Computed values

When a neutral Ru vacancy in RuNi in R-3m, No. 166 (32-atom simulation cell, Ru-rich chemical potentials) is calculated with vdW-DF-cx (remark: doubtful: it includes the strain energy of another functional's geometry), the formation energy E_f is 1.93 eV. We ran MACE-MPA-0 (machine-learned potential) on a neutral Sc vacancy in Sc2PBr3 in P4/mmm (24-atom cell, from the pure elements) and found that its formation energy E_f is 3.62 eV. When a neutral Sb vacancy (next to 1 Se and 5 Te) in a sheet of Bi2Sb2Se3Te3 (20-atom cell, chemical potentials of the pure elements) is calculated with PET-OMat-S (machine-learned potential), the formation energy E_f is 1.49 eV. When a neutral P vacancy (site 2 of 2) in ordered InP0.75As0.25 in I-42m, No. 121 (32-atom cell, chemical potentials of the pure elements) is calculated with MACE-MPA-0 (machine-learned potential), the formation energy E_f is 1.93 eV. We ran DFT (PBEsol) on a neutral Ca vacancy in CaHfAs2 in R-3m, No. 166 (in-plane biaxial strain of -0.5%, (0001) orientation (pseudocubic {111}), 28-atom simulation cell, elemental phases as reference) and found that its formation energy E_f is 4.04 eV. When a neutral Se-on-S antisite (next to 1 Hg and 3 Zn) in Hg2Zn3S4Se in Cm (30-atom cell, from the pure elements) is calculated with DFT (PBEsol), the formation energy E_f is 0.14 eV. We ran r2SCAN meta-GGA on neutral Si on the Mo site in ordered W0.5Mo0.5Si2 in P4/mmm, No. 123 (24-atom cell, chemical potentials of the pure elements) (remark: doubtful: it includes the strain energy of another functional's geometry) and found that its formation energy E_f is 6.07 eV. We ran PET-OMat-S+D3(BJ) (machine-learned potential) on a neutral N vacancy (next to 2 Ge and 1 Si) in ordered Ge2.5Si0.5N4 in I-4, No. 82 (28-atom cell, chemical potentials of the pure elements) and found that its formation energy E_f is 3.13 eV. We ran PET-OMat-S (machine-learned potential) on neutral B on the Ga site in calcite-type GaBO3 in R-3c, No. 167 (40-atom cell, chemical potentials of the pure elements) and found that its formation energy E_f is 1.28 eV. When a neutral Si vacancy in SiGe2N4 in P2_1/m, No. 11 (28-atom cell, chemical potentials of the pure elements) is calculated with revPBE+D3(BJ) (remark: doubtful: it includes the strain energy of another functional's geometry), the formation energy E_f is 11.47 eV. We ran PET-OMat-S (machine-learned potential) on a neutral N vacancy (site 3 of 4) in GeSi2N4 in Cc, No. 9 (28-atom cell, chemical potentials of the pure elements) and found that its formation energy E_f is 3.60 eV. We ran PET-MAD-S 1.6+D3(BJ) (machine-learned potential) on a neutral H vacancy (next to 1 Al and 1 Ga) in ordered Al0.5Ga0.5H3 in Imma, No. 74 (32-atom cell, chemical potentials of the pure elements) and found that its formation energy E_f is 0.14 eV. When a neutral Sb vacancy in Cd2Sb2O7 in Fd-3m (44-atom cell, from the pure elements) is calculated with MACE-MPA-0+D3(BJ) (machine-learned potential), the formation energy E_f is 12.08 eV. We ran DFT (PBEsol) on a neutral Pb vacancy (next to 3 C) in a sheet of Pb3Si2C3 (32-atom cell, chemical potentials of the pure elements) (remark: doubtful: it includes the strain energy of another functional's geometry) and found that its formation energy E_f is 1.17 eV. We ran r²SCAN+rVV10 on a neutral Zn-on-Ni antisite (next to 8 Fe and 4 Ni) in Fe2Ni3Zn in Pmmm (36-atom cell, from the pure elements) (remark: doubtful: it includes the strain energy of another functional's geometry) and found that its formation energy E_f is 0.19 eV. We ran DFT (PBEsol) on a neutral Hg vacancy (11-fold site) in Hg in P6/mmm (27-atom cell, from the pure elements) and found that its formation energy E_f is 0.17 eV. We ran DFT (PBEsol) on a neutral In vacancy in InAl2Sb3 in Cm (30-atom cell, from the pure elements) and found that its formation energy E_f is 2.41 eV. When a neutral Sn vacancy in ordered Sn0.5Si0.5O2 in Cmmm, No. 65 (biaxial ε∥ = +1% on (001) ≡ {001}_tet, 24 atoms/cell, μi from the pure elements) is calculated with DFT (PBE) (remark: doubtful: it includes the strain energy of another functional's geometry), the formation energy E_f is 8.51 eV. When a neutral S vacancy (next to 2 Mo and 1 Ti) in TiMo2TaS8 in Pmm2, No. 25 (24-atom cell, chemical potentials of the pure elements) is calculated with PET-OMat-S (machine-learned potential) (remark: doubtful: it includes the strain energy of another functional's geometry), the formation energy E_f is 2.24 eV. We ran MACE-MPA-0+D3(BJ) (machine-learned potential) on a neutral native Al interstitial in Ga2AlP3 in P-1, No. 2 (24-atom cell, chemical potentials of the pure elements) and found that its formation energy E_f is 1.25 eV. When a neutral Ti vacancy (site 2 of 2) in WTi3N4 in P-3m1 (32-atom cell, from the pure elements) is calculated with r2SCAN meta-GGA (remark: doubtful: it includes the strain energy of another functional's geometry), the formation energy E_f is 2.81 eV. We ran r2SCAN meta-GGA on a neutral Sr vacancy in K2NiF4-type Sr2MnO4 (28-atom cell, chemical potentials of the pure elements) and found that its formation energy E_f is 9.17 eV. We ran DFT (PBEsol) on a neutral Sn vacancy in Zr3Sn in Fm-3m (32-atom cell, Zr-rich) and found that its formation energy E_f is 2.63 eV. When a neutral Te vacancy in Pb3Se2Te in Immm, No. 71 (30-atom cell, chemical potentials of the pure elements) is calculated with PET-OMAD-S (machine-learned potential), the formation energy E_f is 1.79 eV. When neutral Bi on the Tl site in TlBiSe2 in R-3m, No. 166 (28-atom cell, chemical potentials of the pure elements) is calculated with DFT (PBE), the formation energy E_f is 1.37 eV. We ran r2SCAN meta-GGA on a neutral H interstitial in Ge7Si5 in P1 (24-atom cell, Si-rich) (remark: doubtful: it includes the strain energy of another functional's geometry) and found that its formation energy E_f is 1.48 eV. We ran DFT (PBEsol) on neutral Se on the Te site in a sheet of WSeTe (36-atom cell, chemical potentials of the pure elements) and found that its formation energy E_f is -0.77 eV. When a neutral Ti vacancy in CaTiB4C4 in P4/m, No. 83 (40-atom cell, chemical potentials of the pure elements) is calculated with DFT (PBEsol), the formation energy E_f is 3.63 eV. We ran DFT-LDA on a neutral O vacancy in a sheet of VOCl (24-atom cell, from the pure elements) (remark: doubtful: it includes the strain energy of another functional's geometry) and found that its formation energy E_f is 5.63 eV. When a neutral O vacancy in anti-Ruddlesden-Popper Ca4Sb2O (35-atom cell, chemical potentials of the pure elements) is calculated with r2SCAN meta-GGA, the formation energy E_f is 6.72 eV. We ran MACE-MPA-0 (machine-learned potential) on a neutral interstitial O atom in beta-Ta2N (27-atom simulation cell, Ta-rich chemical potentials) and found that its formation energy E_f is -2.30 eV. When a neutral Bi vacancy (site 3 of 6) in Bi3Te2Se in P3m1, No. 156 (36-atom cell, chemical potentials of the pure elements) is calculated with PBE+D3(BJ) (remark: doubtful), the formation energy E_f is 2.17 eV.